Simulation summary

Co₂AgSn₄(101̄1) surface in R3̄m, 3.6 Å thin film; PET-OMat-S (machine-learned potential); surface energy: 0.71 J/m2
Fr₂CrSe₂ in Ibam, substitutional Li on the Cr site (LiCr), substituted fraction x = 1/6; r²SCAN; electronic density of states near the Fermi level (within about 0.4 eV): 0.355 states/eV per atom; spin polarization near the Fermi level: 100 %; net spin magnetic moment per cell: 19 μ_B; largest single-site spin moment (m_max): 3.689 μ_B
Y₄RuNi₃ in P4/mmm; PET-OMat-S (machine-learned potential) (remark: without LO-TO splitting); highest-frequency Γ mode without LO–TO splitting: 195 cm⁻¹
Al₄Zr₂C₅ in R3̄m, substitutional Fe on the Al site (FeAl) (site 2 of 2), substituted fraction x = 1/12; r²SCAN; electronic density of states near the Fermi level (within about 0.4 eV): 0.139 states/eV per atom